Simulation summary

compound, space group, theory, remark, net spin moment [Bohr magnetons per atom]
KLi2Ca4Fe8As8P4, No. 12, DFT (r2SCAN), -, 0.0
Sc4Ni2In3Si, No. 65, DFT (r2SCAN), the magnetic order is undecided, 0.0
NaLaReTcO6, R3, DFT (r2SCAN), -, 0.0
NiPd8In3, No. 69, DFT (r2SCAN), the magnetic order is undecided, 0.0